Simulation summary

* a free-standing (100) film of 6 cation layers cut from monoclinic (P21/c) HfO2, 2×1 cell, bare: one-shot HSE06 on r²SCAN+rVV10 orbitals and geometries (remark: not checked against measurements) surface energy σ (mean of both faces) 1.83 J m⁻², energy measured from that of the bulk P21/c monoclinic structure 516.7 meV per cation
* Pca2_1 Hf$_{0.5}$Zr$_{0.5}$O$_{2}$ (110) slab in vacuum (8 cation layers), [001] polar axis, Hf and Zr on alternating atomic planes, H$_{2}$O adsorbed on both surfaces at 3 per 37 Å² each: PBEsol on r²SCAN+rVV10 geometries (remark: the same calculation in r2SCAN+rVV10 missed its lab check) surface energy σ (mean of both faces, relative to the crystal and free H2O at 0 K) -0.41 J m⁻², ΔE$_{ads}$ per H$_{2}$O vs. the bare slab (exothermic if negative) -1.535 eV
* slab model of the tetragonal ZrO$_{2}$ (112) surface (P42/nmc, free-standing, 7 cation layers), indices defined for lattice constants 3.6, 3.6, 5.2 Å, nothing adsorbed: PBEsol on r²SCAN+rVV10 geometries (remark: not checked against measurements) surface energy σ (mean of both faces) 1.55 J m⁻², energy measured from that of the bulk P21/c monoclinic structure 591.1 meV per cation, E(parent bulk) − E(monoclinic P21/c bulk) 78.7 meV per cation, vacuum-level difference ΔE$_{vac}$ between the two sides (absolute value) 0.00 eV
* (100) slab in vacuum with 6 cation layers cleaved from bulk θ-Al$_{2}$O$_{3}$ (space group C2/m), 5 H$_{2}$O adsorbed per side per 33 Å², (2×1) surface unit cell, indices of the 11.8 × 2.9 × 5.6 Å bulk cell: r²SCAN+rVV10 (remark: this method missed its lab check) surface energy σ (mean of both faces, relative to the crystal and free H2O at 0 K) -1.08 J m⁻², ΔE$_{ads}$ per H$_{2}$O vs. the bare slab (exothermic if negative) -0.846 eV
* wurtzite GaN (11$\bar{2}$0) slab model (space group P63mc, 5 cation layers, no substrate), no adsorbates: LDA on r²SCAN+rVV10 geometries (remark: not checked against measurements) surface energy σ (mean of both faces) 2.05 J m⁻², ΔE vs. bulk WZ (P63mc) 732.9 meV per cation, vacuum-level difference ΔE$_{vac}$ between the two sides (absolute value) 0.00 eV